Simulation summary

Zr2CN (R-3m), neutral N vacancy, 28-atom cell
functional: PBEsol
mean outward displacement of first-shell atoms from the defect site: 0.071 Å
maximum host-atom displacement Δr_max: 0.073 Å

indium monoselenide (InSe) (R3m), ultrathin sheet, thickness of 3 layers
functional: optB88-vdW
ionization potential: 5.77 eV

B2 ScAl (Pm-3m), W substituting for Sc, 1 in 16
functional: LDA
density of states N(E) averaged over approximately EF ± 0.4 eV: 0.688 states/eV per atom

ordered Si₀.₅Ge₀.₅ (P3m1), neutral Ge-site vacancy (V_Ge) (site 1 of 6), supercell size: 36 atoms
functional: PBEsol
mean outward displacement of first-shell atoms from the defect site: -0.411 Å
maximum host-atom displacement Δr_max: 0.515 Å

Zn₆Se₂STe₃ (P31m)
functional: PET-MAD-S 1.6 (machine-learned potential)
V/N: 25.0 Å3/atom

InGaNAs (P3m1), neutral In-on-Ga antisite, 36-atom cell
functional: PBEsol
mean outward displacement of first-shell atoms from the defect site: 0.214 Å
maximum host-atom displacement Δr_max: 0.215 Å

FeOCl-type hafnium nitride chloride, ultrathin sheet, 1-layer
functional: PBE+D3(BJ)
E_vac − E_CBM: 3.96 eV

ZrTiCS (R3m), (11-20) face, film thickness 5.0 Å
functional: vdW-DF-cx
E_vac − EF: 3.38 eV